{"compound": "pristine Ru(0001)", "system": "reaction MoO2Cl2 → MoOCl2* + O* at a full inhibitor layer of ethanol (bound by EtOH → C2H5O* + ½ H2; 5.7 per nm²), less one molecule per cell,, 1.57 nm² cell, gas at 10 Pa", "method": "transition-state theory on r²SCAN+rVV10", "remark": "not checked against measurements; from a constrained structure, not a true saddle; the adsorbed precursor is ionized, so this holds only at about one per cell; the inhibitors move aside, over an unknown barrier; the rate leaves out the wait in a deeper state, so may be far too fast; the top may be a constrained point on the way into the layer; with estimated vibrations", "log10(net TOF / s⁻¹) at 250 °C, without competing reactions": 4.1, "log10(net TOF / s⁻¹) at 400 °C, without competing reactions": 3.4, "log10(net TOF / s⁻¹) at 550 °C, without competing reactions": 2.8}
{"compound": "a-SiO₂ (4.1 OH/nm²)", "system": "reaction O-H* + HfCp2Cl2 → O-Hf(C5H5)2Cl* + HCl (HfCp2Cl2 = dichlorobis(cyclopentadienyl)hafnium) at a full inhibitor layer of acetic acid (bound by AcOH + OH* → C2H3O2* + H2O; 3.4 per nm²), 1.45 nm² cell, gas at 10 Pa", "method": "transition-state theory on rev-vdW-DF2//r²SCAN+rVV10", "remark": "not checked against measurements; a spectator ligand has slipped on or left its metal; an unconfirmed saddle; one patch of a glass that a learned potential made; the slab has a lower form; with estimated vibrations", "log10(net TOF / s⁻¹) at 150 °C, without competing reactions": -26.0, "log10(net TOF / s⁻¹) at 250 °C, without competing reactions": -21.7, "log10(net TOF / s⁻¹) at 350 °C, without competing reactions": -18.7}
{"compound": "pristine Cu(111)", "system": "reaction SiH(NMe2)3 → SiH(NMe2)2* + NMe2* (SiH(NMe2)3 = tris(dimethylamino)silane), 0.88 nm² cell, gas at 10 Pa", "method": "transition-state theory on optB88-vdW//r²SCAN+rVV10", "remark": "r2SCAN+rVV10 missed its lab check on sticking probabilities; the product can fall back, so it assumes a further step that takes 1 s; with estimated vibrations", "log10(net TOF / s⁻¹) at 150 °C, without competing reactions": -10.8, "log10(net TOF / s⁻¹) at 250 °C, without competing reactions": -11.8, "log10(net TOF / s⁻¹) at 350 °C, without competing reactions": -12.4, "log10(net TOF / s⁻¹) at 450 °C, without competing reactions": -12.8}
{"compound": "a-TiO₂ (4.1 OH/nm²)", "system": "reaction O-H* + Ru(tmm)(CO)3 → O-Ru(CO)3(tmm·H)* (Ru(tmm)(CO)3 = tricarbonyl(trimethylenemethane)ruthenium) at a full inhibitor layer of trimethoxy(propyl)silane (bound by Si(nPr)(OMe)3 + H* → SiC5H13O2* + CH4O; 2.0 per nm²), 1.46 nm² cell, gas at 10 Pa", "method": "transition-state theory on r²SCAN+rVV10", "remark": "not checked against measurements; one patch of a glass that a learned potential made; the product can fall back, so it assumes a further step that takes 1 s; with estimated vibrations", "log10(net TOF / s⁻¹) at 150 °C, without competing reactions": -19.0, "log10(net TOF / s⁻¹) at 250 °C, without competing reactions": -15.6, "log10(net TOF / s⁻¹) at 350 °C, without competing reactions": -14.7}
{"compound": "amorphous Si3N4 with 4.3 NH2 and 4.3 NH per nm²", "system": "reaction N-H* + IiPr → N* and (IiPr·H)* (IiPr = 1,3-diisopropylimidazol-2-ylidene), 2.33 nm² cell, gas at 10 Pa", "method": "transition-state theory on r²SCAN+rVV10", "remark": "this method missed its lab check on sticking probabilities; its edge-sharing tetrahedra may be unusually reactive; one patch of a glass that a learned potential made; the product can fall back, so it assumes a further step that takes 1 s; the slab has a lower form", "log10(net TOF / s⁻¹) at 150 °C, without competing reactions": -5.7, "log10(net TOF / s⁻¹) at 250 °C, without competing reactions": -7.3, "log10(net TOF / s⁻¹) at 350 °C, without competing reactions": -8.4, "log10(net TOF / s⁻¹) at 450 °C, without competing reactions": -9.1}
{"compound": "Cu₂O(100) model of the Cu native oxide, with 5.6 bridging OH sites per nm²", "system": "reaction O-H* + MoCl5 → O-MoCl4* + HCl at a full inhibitor layer of acetylacetone (enol) (bound by Hacac + OH* → C5H7O2* + H2O; 2.8 per nm²), less one molecule per cell,, 1.43 nm² cell, gas at 10 Pa", "method": "transition-state theory on rev-vdW-DF2//r²SCAN+rVV10", "remark": "not checked against measurements; an unconfirmed saddle; with estimated vibrations", "log10(net TOF / s⁻¹) at 250 °C, without competing reactions": 4.0, "log10(net TOF / s⁻¹) at 400 °C, without competing reactions": 4.1, "log10(net TOF / s⁻¹) at 550 °C, without competing reactions": 4.0}
{"compound": "bare C54-TiSi2(001)", "system": "reaction C4H7O* → C3H7* + CO* at a full inhibitor layer of butanal (bound by butanal → C4H7O* + H*; 3.8 per nm²), 1.57 nm² cell", "method": "transition-state theory on rev-vdW-DF2//r²SCAN+rVV10", "remark": "r2SCAN+rVV10 missed its lab check on layers' densities and losses; the product can fall back, so it assumes a further step that takes 1 s; the products may lie far above their lowest places; the slab has a lower form", "log10(net TOF / s⁻¹) at 150 °C, without competing reactions": -15.4, "log10(net TOF / s⁻¹) at 250 °C, without competing reactions": -12.5, "log10(net TOF / s⁻¹) at 350 °C, without competing reactions": -10.5, "log10(net TOF / s⁻¹) at 450 °C, without competing reactions": -9.0}
{"compound": "bare Mo(110)", "system": "reaction MoCl5 → MoCl4* + Cl* at a full inhibitor layer of imidazole (bound by imidazole → C3H3N2* + ½ H2; 5.9 per nm²), less one molecule per cell,, 1.54 nm² cell, gas at 10 Pa", "method": "transition-state theory on r²SCAN+rVV10", "remark": "not checked against measurements; each molecule is taken to wait as the bound ion; the adsorbed precursor is ionized, so this holds only at about one per cell; the product can fall back, so it assumes a further step that takes 1 s; with estimated vibrations", "log10(net TOF / s⁻¹) at 250 °C, without competing reactions": -3.3, "log10(net TOF / s⁻¹) at 400 °C, without competing reactions": -2.8, "log10(net TOF / s⁻¹) at 550 °C, without competing reactions": -2.5}